Simulation summary

Hf5Mg3 (Pmm2) / r2SCAN / interband ε2 (0.5 eV) 95 / interband ε2 (0.75 eV) 56 / interband ε2 (1 eV) 42 / interband ε2 (1.25 eV) 35 / interband ε2 (1.5 eV) 32 / interband ε2 (2 eV) 24
ScPdAu6 (C2/m) / r2SCAN / interband ε2 (0.5 eV) 84 / interband ε2 (0.75 eV) 51 / interband ε2 (1 eV) 31 / interband ε2 (1.25 eV) 19 / interband ε2 (1.5 eV) 19 / interband ε2 (2 eV) 15
Sn2RuY (Cmcm) / r2SCAN / interband ε2 (3 eV) 15 / interband ε2 (5 eV) 11
Sc4GaS2 (Cmcm) / r2SCAN / interband ε2 (0.5 eV) 53 / interband ε2 (0.75 eV) 34 / interband ε2 (1 eV) 23 / interband ε2 (1.25 eV) 14 / interband ε2 (1.5 eV) 14 / interband ε2 (2 eV) 16